Computed values

compound  system  functional  switched charge density along c divided by two (P_s) [μC/cm2]
wurtzite-type Al0.75Sc0.25N containing O at 6.25% of anion sites and charge-balancing cation vacancies at 2.08% of cation sites  (0001) epitaxial film, biaxial strain of +3%, alloy modelled by one Al35Sc12N45O3 SQS, spatially uniform P reversal passing through hexagonal BN-like layers  PBEsol  91.3